{"formula": "Al-doped monoclinic ZrO2 (P21/c) with Al on 12.5% of cation sites and charge-compensating vacancies on 3.12% of O sites", "case": "epitaxially strained to the (001) plane of the polar phase at -2% biaxial strain, in its own lowest-energy orientation, single Zr28Al4O62 SQS", "xc": "HSE06 on r2SCAN+rVV10 geometries", "remark": "not checked against measurements", "calculated energy gap (counting any defect levels) [eV]": 5.18}